Computed values

1. lithium orthotantalate (Li3TaO4) (space group #31): r²SCAN frequency of the most intense Raman mode 840 1/cm, area % of the strongest Raman peak 35, scattering efficiency of the most intense Raman band 59 ×10⁻⁹ per cm per sr, total Raman scattering efficiency 170 ×10⁻⁹ per cm per sr, average electronic contribution to the dielectric constant 2.98
2. half-Heusler VRuSb: r²SCAN frequency of the most intense Raman mode 195 1/cm, area % of the strongest Raman peak 94, scattering efficiency of the most intense Raman band 12000 ×10⁻⁹ per cm per sr, total Raman scattering efficiency 12000 ×10⁻⁹ per cm per sr, average electronic contribution to the dielectric constant 26.71
3. BaHf2O5 (space group #12): r²SCAN frequency of the most intense Raman mode 260 1/cm, area % of the strongest Raman peak 10, scattering efficiency of the most intense Raman band 44 ×10⁻⁹ per cm per sr, total Raman scattering efficiency 440 ×10⁻⁹ per cm per sr, average electronic contribution to the dielectric constant 3.96
4. Zn2Sn3O8 (space group #12): r²SCAN frequency of the most intense Raman mode 649 1/cm, area % of the strongest Raman peak 68, scattering efficiency of the most intense Raman band 280 ×10⁻⁹ per cm per sr, total Raman scattering efficiency 410 ×10⁻⁹ per cm per sr, average electronic contribution to the dielectric constant 3.97
5. HfBe5 (space group P6/mmm): r²SCAN frequency of the most intense Raman mode 473 1/cm
6. CuAlCl4 (space group Pna21): r2SCAN+rVV10 and r2SCAN frequency of the most intense Raman mode 347 1/cm, area % of the strongest Raman peak 30, scattering efficiency of the most intense Raman band 120 ×10⁻⁹ per cm per sr, total Raman scattering efficiency 390 ×10⁻⁹ per cm per sr, average electronic contribution to the dielectric constant 3.01
7. Cs2LiAl3F12 (space group #166): r²SCAN frequency of the most intense Raman mode 546 1/cm, area % of the strongest Raman peak 59, scattering efficiency of the most intense Raman band 7.0 ×10⁻⁹ per cm per sr, total Raman scattering efficiency 12 ×10⁻⁹ per cm per sr, average electronic contribution to the dielectric constant 2.07
8. cotunnite hafnia (space group #62): r²SCAN frequency of the most intense Raman mode 456 1/cm, area % of the strongest Raman peak 22, scattering efficiency of the most intense Raman band 90 ×10⁻⁹ per cm per sr, total Raman scattering efficiency 410 ×10⁻⁹ per cm per sr, average electronic contribution to the dielectric constant 5.32 [measured: HfO2 (phase not stated): electronic permittivity = 4 (refractive index squared)]
9. SbO2F (space group #9): r²SCAN frequency of the most intense Raman mode 276 1/cm, area % of the strongest Raman peak 42, scattering efficiency of the most intense Raman band 220 ×10⁻⁹ per cm per sr, total Raman scattering efficiency 520 ×10⁻⁹ per cm per sr, average electronic contribution to the dielectric constant 3.59
10. NiCu (space group #194): r²SCAN frequency of the most intense Raman mode 91 1/cm
11. cubic ruthenium diselenide: r²SCAN frequency of the most intense Raman mode 224 1/cm, area % of the strongest Raman peak 74, scattering efficiency of the most intense Raman band 21000 ×10⁻⁹ per cm per sr, total Raman scattering efficiency 28000 ×10⁻⁹ per cm per sr, average electronic contribution to the dielectric constant 16.37
12. L21 GdAg2In: r²SCAN frequency of the most intense Raman mode 87 1/cm
13. clinopyroxene zinc metasilicate (space group #15): r²SCAN frequency of the most intense Raman mode 306 1/cm, area % of the strongest Raman peak 19, scattering efficiency of the most intense Raman band 23 ×10⁻⁹ per cm per sr, total Raman scattering efficiency 120 ×10⁻⁹ per cm per sr, average electronic contribution to the dielectric constant 3.05
14. Mg2MoO4(SeO3) (space group P21): r²SCAN frequency of the most intense Raman mode 963 1/cm, area % of the strongest Raman peak 20, scattering efficiency of the most intense Raman band 130 ×10⁻⁹ per cm per sr, total Raman scattering efficiency 660 ×10⁻⁹ per cm per sr, average electronic contribution to the dielectric constant 3.06
15. HfSnO4 (space group #65): r²SCAN frequency of the most intense Raman mode 624 1/cm, area % of the strongest Raman peak 35, scattering efficiency of the most intense Raman band 82 ×10⁻⁹ per cm per sr, total Raman scattering efficiency 240 ×10⁻⁹ per cm per sr, average electronic contribution to the dielectric constant 4.18
16. Rb2LiAsO4 (space group #36): r²SCAN frequency of the most intense Raman mode 795 1/cm, area % of the strongest Raman peak 17, scattering efficiency of the most intense Raman band 26 ×10⁻⁹ per cm per sr, total Raman scattering efficiency 160 ×10⁻⁹ per cm per sr, average electronic contribution to the dielectric constant 2.56
17. WMo2S6 (space group #187): r2SCAN+rVV10 and r2SCAN frequency of the most intense Raman mode 385 1/cm, area % of the strongest Raman peak 41, scattering efficiency of the most intense Raman band 1300 ×10⁻⁹ per cm per sr, total Raman scattering efficiency 3300 ×10⁻⁹ per cm per sr, average electronic contribution to the dielectric constant 10.82
18. Sr3Ga3SbSi2O14 (space group #150): r²SCAN frequency of the most intense Raman mode 557 1/cm, area % of the strongest Raman peak 36, scattering efficiency of the most intense Raman band 59 ×10⁻⁹ per cm per sr, total Raman scattering efficiency 160 ×10⁻⁹ per cm per sr, average electronic contribution to the dielectric constant 3.10
19. X1-lutetium oxyorthosilicate: r²SCAN frequency of the most intense Raman mode 868 1/cm, area % of the strongest Raman peak 12, scattering efficiency of the most intense Raman band 21 ×10⁻⁹ per cm per sr, total Raman scattering efficiency 180 ×10⁻⁹ per cm per sr, average electronic contribution to the dielectric constant 3.50
20. Cu2MoO4 (space group #70): r²SCAN frequency of the most intense Raman mode 925 1/cm, area % of the strongest Raman peak 63, scattering efficiency of the most intense Raman band 7400 ×10⁻⁹ per cm per sr, total Raman scattering efficiency 12000 ×10⁻⁹ per cm per sr, average electronic contribution to the dielectric constant 5.67
21. strontium metaphosphate (SrP2O6) (space group #14): r²SCAN frequency of the most intense Raman mode 695 1/cm, area % of the strongest Raman peak 24, scattering efficiency of the most intense Raman band 37 ×10⁻⁹ per cm per sr, total Raman scattering efficiency 160 ×10⁻⁹ per cm per sr, average electronic contribution to the dielectric constant 2.45
22. MgHgTe2 (space group I-42d): r2SCAN+rVV10 and r2SCAN frequency of the most intense Raman mode 54 1/cm, area % of the strongest Raman peak 59, scattering efficiency of the most intense Raman band 1900 ×10⁻⁹ per cm per sr, total Raman scattering efficiency 3200 ×10⁻⁹ per cm per sr, average electronic contribution to the dielectric constant 7.62
23. SrGa2Sb2O7 (space group R32): r²SCAN frequency of the most intense Raman mode 594 1/cm, area % of the strongest Raman peak 26, scattering efficiency of the most intense Raman band 140 ×10⁻⁹ per cm per sr, total Raman scattering efficiency 520 ×10⁻⁹ per cm per sr, average electronic contribution to the dielectric constant 3.43
24. TiSnO4 (space group I-4m2): r²SCAN frequency of the most intense Raman mode 100 1/cm, area % of the strongest Raman peak 68, scattering efficiency of the most intense Raman band 2500 ×10⁻⁹ per cm per sr, total Raman scattering efficiency 3700 ×10⁻⁹ per cm per sr, average electronic contribution to the dielectric constant 4.83
25. Sr2C3 (space group #43): r²SCAN frequency of the most intense Raman mode 143 1/cm, area % of the strongest Raman peak 23, scattering efficiency of the most intense Raman band 1200 ×10⁻⁹ per cm per sr, total Raman scattering efficiency 5200 ×10⁻⁹ per cm per sr, average electronic contribution to the dielectric constant 6.12
26. Ba2V2O7 (space group P-1): r²SCAN frequency of the most intense Raman mode 942 1/cm, area % of the strongest Raman peak 15, scattering efficiency of the most intense Raman band 180 ×10⁻⁹ per cm per sr, total Raman scattering efficiency 1200 ×10⁻⁹ per cm per sr, average electronic contribution to the dielectric constant 3.67
27. Ag2MgSnS4 (space group P-42m): r²SCAN frequency of the most intense Raman mode 325 1/cm, area % of the strongest Raman peak 48, scattering efficiency of the most intense Raman band 7700 ×10⁻⁹ per cm per sr, total Raman scattering efficiency 16000 ×10⁻⁹ per cm per sr, average electronic contribution to the dielectric constant 5.96
28. hexagonal molybdenum phosphide: r²SCAN frequency of the most intense Raman mode 410 1/cm
29. double perovskite tricalcium tungstate: r²SCAN frequency of the most intense Raman mode 812 1/cm, area % of the strongest Raman peak 38, scattering efficiency of the most intense Raman band 210 ×10⁻⁹ per cm per sr, total Raman scattering efficiency 550 ×10⁻⁹ per cm per sr, average electronic contribution to the dielectric constant 4.04
30. magnesium sulphide (MgS) (space group #160): r²SCAN frequency of the most intense Raman mode 329 1/cm, area % of the strongest Raman peak 34, scattering efficiency of the most intense Raman band 9.9 ×10⁻⁹ per cm per sr, total Raman scattering efficiency 29 ×10⁻⁹ per cm per sr, average electronic contribution to the dielectric constant 3.76 [measured: MgS (rock-salt, Fm-3m): electronic permittivity = 5.11]
31. HfZr3O8 (space group P1): r²SCAN frequency of the most intense Raman mode 124 1/cm, area % of the strongest Raman peak 14, scattering efficiency of the most intense Raman band 120 ×10⁻⁹ per cm per sr, total Raman scattering efficiency 850 ×10⁻⁹ per cm per sr, average electronic contribution to the dielectric constant 4.96
32. Ca3Al2O6 (space group I4/mmm): r²SCAN frequency of the most intense Raman mode 779 1/cm, area % of the strongest Raman peak 39, scattering efficiency of the most intense Raman band 33 ×10⁻⁹ per cm per sr, total Raman scattering efficiency 87 ×10⁻⁹ per cm per sr, average electronic contribution to the dielectric constant 3.38